ScB3O6 [C2] by r2SCAN meta-GGA => electrons per atom (filled shells, Sc 3d) 1.1, band centre from the valence band top (filled shells, Sc 3d) -2.75 eV, electrons per atom (filled shells, B 2p) 1.1, band centre from the valence band top (filled shells, B 2p) -4.86 eV, electrons per atom (filled shells, O 2p) 4.9, band centre from the valence band top (filled shells, O 2p) -2.85 eV
Ga3Ho [R-3m] by r2SCAN meta-GGA => mean Bader basin volume (Ho) 16.2 Å³, mean Bader basin volume (Ga) 19.5 Å³
PaCaCl6 [R-3] by r2SCAN+rVV10 => magnetisation 0.051 T
Nd2Tl [P63/mmc] by r2SCAN meta-GGA => wavelength (dip in reflectance) 440 nm, reflectance (dip in reflectance) 42 %
HoSmTl2S4 [P2/m] by r2SCAN+rVV10 => electron effective mass 1.00 electron masses
Sc4PTe3 [Cmmm] by r2SCAN meta-GGA => wavelength (dip in reflectance) 460 nm, reflectance (dip in reflectance) 26 %
NpURb2N4 [P2/m] by r2SCAN meta-GGA => site moments (U) 0.55 μB, site moments (Np) 2.29 μB
Ag6CaCl8 [P-3] by r2SCAN+rVV10 shifted to the HSE06 gap => refractive index at long wavelengths 1.98, electronic permittivity 3.91, refractive index at 589 nm 2.03, birefringence at long wavelengths 0.072, birefringence at 589 nm 0.082, Abbe number 26
2H-niobium diselenide by r2SCAN+rVV10 => permittivity at 633 nm (ε1) 10, permittivity at 633 nm (ε2) 5.5
AgNa2As [Cmcm] by r2SCAN meta-GGA => field gradient Vzz (As) -5.77 ×10²¹ V/m², field gradient's asymmetry (As) 0.52, quadrupole coupling size (As) 43.4 MHz, highest NQR line (As) 22.6 MHz
Mn3CoMgO8 [R-3m] by r2SCAN+U => mean Bader basin volume (Mg) 4.5 Å³, mean Bader basin volume (Co) 9.7 Å³, mean Bader basin volume (Mn) 6.7 Å³, mean Bader basin volume (O) 13.5 Å³
α-krypton difluoride [I4/mmm] by r2SCAN+rVV10 => electron mass (in the ab plane) 3.6 m_e, electron mass (along c) 0.50 m_e
NiTb2As2 [P63/mmc] by r2SCAN meta-GGA => states at the Fermi level per eV per atom of its element (Tb 5d) 0.33, states at the Fermi level per eV per atom of its element (Ni 3d) 0.26, states at the Fermi level per eV per atom of its element (As 4s) 0.001, states at the Fermi level per eV per atom of its element (As 4p) 0.075
Zn2CuRhBa4 [P-6m2] by r2SCAN+rVV10 => interband ε2 (3 eV) 5.3, interband ε2 (5 eV) 2.1
TiZr2Ba3O9 [P-3m1] by r2SCAN meta-GGA => distance to the next valence band 0.00 eV
PtNiSc2 [Fm-3m] by r2SCAN meta-GGA => unscreened plasma energy of free electrons 6.09 eV, lowest plasmon 11.95 eV, plasmonic quality −ε1/ε2 at 633 nm 0.40, sunlight absorbed by an opaque piece 39 %, daylight through a 10 nm film 52 %, mean interband ε2 from 800 to 2500 nm 15
ZrCa6O8 [Fm-3m] by GW (G0W0 from r2SCAN) => theoretical band gap 6.84 eV
Cu2RhSeS2 [C2/m] by r2SCAN meta-GGA => unscreened plasma energy of free electrons 1.78 eV, least unscreened plasma energy over polarisations 0.83 eV, lowest plasmon 19.83 eV, sunlight absorbed by an opaque piece 55 %, daylight through a 10 nm film 34 %, width of hyperbolic range 0.00 eV
AgNa2KBr4 [Cmcm] by r2SCAN+rVV10 => electron mass (along a) 0.35 m_e, electron mass (along c) 0.41 m_e, electron mass (along b) 0.42 m_e
CuRh2Ta [Fm-3m] by r2SCAN meta-GGA => wavelength (dip in reflectance) 620 nm, reflectance (dip in reflectance) 39 %
C14H24Ag2F4O4S4 [P-1] by r2SCAN+rVV10 shifted to the HSE06 gap => refractive index at long wavelengths 1.70, electronic permittivity 2.91, refractive index at 589 nm 1.73, birefringence at long wavelengths 0.055, birefringence at 589 nm 0.057, Abbe number 41
Rh2MgSrGe2 [P4mm] by r2SCAN meta-GGA => reflectance (450 nm) 48 %, reflectance (550 nm) 48 %, reflectance (633 nm) 49 %, reflectance (650 nm) 49 %
CdCuCs2Br5 [Cmc21] by r2SCAN+rVV10 => electrons per atom (filled shells, Br 4p) 5.7, band centre from the valence band top (filled shells, Br 4p) -3.21 eV
Ca2SiN2 [Cmce] by r2SCAN meta-GGA => field gradient Vzz (Si) 7.32 ×10²¹ V/m², field gradient's asymmetry (Si) 0.30
RaPH [R3m] by r2SCAN with spin–orbit coupling => valence spin splitting 0.00 meV, conduction spin splitting 4 meV, conduction spin splitting coefficient α 0.21 eV Å
Sn3GaCa4 [Pmm2] by r2SCAN meta-GGA => formation energy -0.72 eV per atom
stibioclaudetite (SbAsO3) by HSE06 hybrid DFT => theoretical least direct gap 4.59 eV, theoretical band gap with spin-orbit coupling 4.47 eV, theoretical least direct gap with spin-orbit coupling 4.56 eV
Sc2Ag4Zn3 [Fmmm] by r2SCAN meta-GGA => electrons per atom (filled shells, Sc 3d) 2.0, band centre from the Fermi level (filled shells, Sc 3d) -1.62 eV, electrons per atom (filled shells, Ag 4d) 9.8, band centre from the Fermi level (filled shells, Ag 4d) -5.12 eV, electrons per atom (filled shells, Zn 3d) 10, band centre from the Fermi level (filled shells, Zn 3d) -7.50 eV
Cu2Fe3SnP6O24 [P1] by r2SCAN+U => sizes of spin moments (with spin-orbit coupling, Cu) 0.77 μB, sizes of spin moments (with spin-orbit coupling, Fe) 3.97 μB, net spin moment (with spin-orbit coupling) 2.00 μB per formula unit
ZnRh3Y2 [P63/mmc] by r2SCAN meta-GGA => formation energy -0.75 eV per atom
NaCuAsO4 [P21/c] by r2SCAN meta-GGA => bulk over shear modulus 2.01, longitudinal sound speed 5.74 km/s, transverse sound speed 3.14 km/s, mean sound speed 3.50 km/s, Debye temperature 456 K, minimum lattice thermal conductivity 1.3 W/(m K)
MnFeSb [F-43m] by r2SCAN meta-GGA => plasma frequency 4.09 eV, rms Fermi velocity 5.27 ×10⁵ m/s, resistivity times mean free path 15.9 ×10⁻¹⁶ Ω m², spin polarisation of current 100 %